DFT results

With GGA-PBEsol, we obtain for a Hg dopant on an In site in orthorhombic ScInMnSe3 in Cmcm (1 in every 6 substituted) (remark: not the ground state) a substitution energy E_sub of 0.29 eV.
Calculations on Zr on a lattice site in bcc molybdenum (1 in every 32 substituted) with HSE (remark: doubtful) yield a substitution energy E_sub of -0.18 eV.
With r²SCAN, we obtain for an Er dopant on an Ir site in monoclinic iridium pernitride in P21/c (1 in every 12 substituted) (remark: doubtful: it includes the strain energy of another functional's geometry) a substitution energy E_sub of -2.69 eV.
With SevenNet-0+D3(BJ) (machine-learned potential), we obtain for a Sb dopant on a Bi site in tetradymite (Bi2Te2S) in R-3m (1 in every 14 substituted) a substitution energy E_sub of 0.29 eV.
Calculations on a Br dopant on a S site (site 3 of 3) in trigonal HfZrS3Te in P-3m1 (1 in every 18 substituted) with HSE06+D3(BJ) (remark: doubtful: it includes the strain energy of another functional's geometry) yield a substitution energy E_sub of 0.41 eV.
With r²SCAN+SOC, we obtain for an Al dopant on a Si site in monoclinic Pt3Si in C2/m (1 in every 8 substituted) (remark: doubtful: it includes the strain energy of another functional's geometry) a substitution energy E_sub of -0.69 eV.
Calculations on a P dopant on an As site in monoclinic CsZnAs in C2/m (1 in every 12 substituted) with HSE yield a substitution energy E_sub of 0.18 eV.
Calculations on a Sn dopant on a Si site (site 3 of 5) in trigonal Ge2Si5C5 in P3m1 (1 in every 20 substituted) with rMS-RPBEl (remark: doubtful: it includes the strain energy of another functional's geometry) yield a substitution energy E_sub of 0.73 eV.
With GGA-PBEsol, we obtain for Ge substituting for O (site 2 of 2) in SrNi4O8 in R-3m (1 in 16) (remark: doubtful: the cell isn't fully relaxed) a substitution energy E_sub of -0.28 eV.
With SevenNet-l3i5 (machine-learned potential), we obtain for Ga substituting for Zn (9-fold site) in Y2PtZn5 in P21/m (1 in 20) a substitution energy E_sub of -0.38 eV.
Calculations on a Rh dopant on a Ca site in orthorhombic calcium orthostannate in Pbam (1 in every 8 substituted) with HSE (remark: doubtful: it includes the strain energy of another functional's geometry) yield a substitution energy E_sub of 6.32 eV.
Calculations on Ce substituting for Ti in rutile TiO2 in P42/mnm (1 in 8) with r²SCAN yield a substitution energy E_sub of 0.23 eV.
With GGA-PBEsol, we obtain for a Li dopant on a Hf site in tetragonal dihafnium silicide in I4/mcm (1 in every 16 substituted) a substitution energy E_sub of 2.43 eV.
Calculations on an In dopant on a Ge site (site 5 of 5) in trigonal Sn5Ge5Si6 in P3m1 (1 in every 15 substituted) with vdW-DF3-opt1 (remark: doubtful: it includes the strain energy of another functional's geometry) yield a substitution energy E_sub of 0.17 eV.
Calculations on Na substituting for Mg in K2MgC2O6 in R-3m (1 in 4) with optB86b-vdW (remark: doubtful: it includes the strain energy of another functional's geometry) yield a substitution energy E_sub of 3.30 eV.
Calculations on a Si dopant on a Sn site in hexagonal NpIrSn in P-62m (1 in every 9 substituted) with DFT-LDA (remark: doubtful: it includes the strain energy of another functional's geometry) yield a substitution energy E_sub of -0.51 eV.